At the DFT (r2SCAN) level, the (001) surface plane of TaSiAs [P4/nmm] (slab: large) shows an adsorption energy of F by r2SCAN of -0.08 eV. According to DFT (r2SCAN), the (0001) surface of AgTa7S14 [P63/m] (slab: large) has an adsorption energy of F by r2SCAN of 0.88 eV. At the DFT (r2SCAN) level, the (0001) surface plane of Au2Hf3Zr4N6 [R-3m] shows an adsorption energy of F by r2SCAN of -0.05 eV. According to DFT (r2SCAN), the (02-21) surface plane of Co3NiAs12 [R-3] (slab: large) has an adsorption energy of F by r2SCAN of -0.45 eV. At the DFT (r2SCAN) level, the (103) surface plane of CoPt2 [I4/mmm] (slab: large) shows an adsorption energy of F by r2SCAN of -0.32 eV. At the DFT (r2SCAN) level, the (105) surface plane of Ni2IrPt2 [I4mm] shows an adsorption energy of F by r2SCAN of -0.29 eV. At the DFT (r2SCAN) level, the (110) surface plane of B11 TiAu (slab: large) shows an adsorption energy of F by r2SCAN of -2.36 eV. According to DFT (r2SCAN), the (0001) surface plane of GaAl12 [R-3m] has an adsorption energy of F by r2SCAN of -1.34 eV. According to DFT (r2SCAN), the (001) surface plane of Re5Al8 [I4/mmm] (slab: large) has an adsorption energy of F by r2SCAN of -2.11 eV. At the DFT (r2SCAN) level, the (112) surface of ZrBi2 [I4/mcm] (slab: large) shows an adsorption energy of F by r2SCAN of -1.96 eV. According to DFT (r2SCAN), the (001) surface of Ti2V3CrB2C4 [Amm2] (slab: large) has an adsorption energy of F by r2SCAN of -0.31 eV. At the DFT (r2SCAN) level, the (0001) surface plane of Au2Ti4N3 [P-3m1] (slab: large) shows an adsorption energy of F by r2SCAN of 0.06 eV. At the DFT (r2SCAN) level, the (130) surface of Ta3AlC [Cmcm] shows an adsorption energy of F by r2SCAN of -1.95 eV. According to DFT (r2SCAN), the (001) surface plane of KCu6O8 [P42/nmc] (slab: large) has an adsorption energy of F by r2SCAN of 0.45 eV. According to DFT (r2SCAN), the (311) surface plane of TiIr2 [Cmmm] (slab: large) has an adsorption energy of F by r2SCAN of -1.90 eV. According to DFT (r2SCAN), the (0001) surface plane of Zr25Te48 [P3] (slab: large) has an adsorption energy of F by r2SCAN of 0.05 eV. According to DFT (r2SCAN), the (100) surface plane of MnTiN2 [I41/amd] (slab: large) has an adsorption energy of F by r2SCAN of -1.45 eV. According to DFT (r2SCAN), the (110) surface plane of Ti4Pt2C3 [P4/mmm] has an adsorption energy of F by r2SCAN of -2.00 eV. According to DFT (r2SCAN), the (001) surface of Cu3SbTe [P4/nmm] (slab: large) has an adsorption energy of F by r2SCAN of 0.95 eV. According to DFT (r2SCAN), Mg6ScHf5N12 [F222] has an adsorption energy of F by r2SCAN of -0.28 eV. At the DFT (r2SCAN) level, the (0001) surface plane of Zr4Au2C3 [P-3m1] (slab: large) shows an adsorption energy of F by r2SCAN of -0.27 eV. According to DFT (r2SCAN), the (0001) surface plane of AgHfTi2Se6 [P-31m] (slab: large) has an adsorption energy of F by r2SCAN of 0.10 eV. At the DFT (r2SCAN) level, the (10-14) surface plane of FeTiN2 [R-3m] (slab: large) shows an adsorption energy of F by r2SCAN of -1.18 eV. According to DFT (r2SCAN), the (11-21) surface plane of Ni2BiTe [P-6m2] (slab: large) has an adsorption energy of F by r2SCAN of -0.24 eV. At the DFT (r2SCAN) level, the (001) surface plane of Mo2Pd [C2/m] shows an adsorption energy of F by r2SCAN of -0.06 eV. At the DFT (r2SCAN) level, the (001) surface plane of RuAu2Al2 [I4/mmm] (slab: large) shows an adsorption energy of F by r2SCAN of 0.47 eV. At the DFT (r2SCAN) level, the (100) surface plane of Cu3Sb2Te3 [Pmmn] (slab: large) shows an adsorption energy of F by r2SCAN of 0.36 eV. At the DFT (r2SCAN) level, the (10-1) surface plane of FeRuIrGe [P21/m] (slab: large) shows an adsorption energy of F by r2SCAN of -0.48 eV. At the DFT (r2SCAN) level, the (10-11) surface plane of rhombohedral Mn5Al8 shows an adsorption energy of F by r2SCAN of -2.07 eV. According to DFT (r2SCAN), the (001) surface plane of HfTiAu2 [P4mm] (slab: large) has an adsorption energy of F by r2SCAN of -1.20 eV. At the DFT (r2SCAN) level, the (110) surface plane of theta-CuAl2 [I4/mcm] (slab: large) shows an adsorption energy of F by r2SCAN of -1.94 eV. At the DFT (r2SCAN) level, the (100) surface of CuTiRuO6 [Pc] shows an adsorption energy of F by r2SCAN of 0.89 eV.